Sn5SiGe6 [P31m]
functional: PBEsol
Hill shear modulus: 33.55 GPa
E$_{VRH}$: 83.95 GPa
highest Gamma-point phonon wavenumber of the calculated cell: 359.9 1/cm
excess enthalpy over a mechanical mixture of P63mc SiGe and P63mc SnGe: 8.78 meV atom⁻¹
Voigt-Reuss-Hill Poisson ratio ν$_{VRH}$: 0.251
H$_{V}$ (empirical estimate): 5.066 GPa

Mg$_{6}$SiSn$_{2}$ [Immm, #71]
functional: HSE06
remark: doubtful: the step to a band edge, which was taken from another method's bands, may not hold here
calculated band gap E$_{g}$: 0.41 eV

Ta$_{2}$PdS$_{6}$ [C2/m, #12], 2D slab, 1 monolayer
functional: LDA
energy of cleavage: 0.32 J/m²

chalcopyrite MgSnAs$_{2}$, antimony incorporated on the magnesium sublattice, sublattice concentration 1/8
functional: r²SCAN
unit-cell edge length a: 6.210 Å
c: 11.76 Å
average of the 4 shortest interatomic distances from the doping site: 2.753 Å
ΔV$_{atom}$/V$_{atom}$: 2.515 %